Simulation summary

the reaction CCCCC* → CCC* + C2* on Ir(111) by optB88-vdW//rev-vdW-DF2 (remark: not checked against measurements) → reaction energy with each species adsorbed separately 0.57 eV
the reaction SiCl2F* → SiCl2* + F* on Si-terminated hexagonal MoSi2(10-11) by rev-vdW-DF2 (remark: not checked against measurements) → reaction energy with each species adsorbed separately -0.24 eV
the reaction CCCH2CH(O)O* + O* → CCCHCH(O)O* + OH* on W(110) by rev-vdW-DF2 (remark: not checked against measurements) → reaction energy with each species adsorbed separately 1.43 eV
the reaction CH3N(CH2)NH2* → CH3N(CH)NH2* + H* on Co(0001) by RPBE//rev-vdW-DF2 (remark: not checked against measurements) → reaction energy with each species adsorbed separately -0.02 eV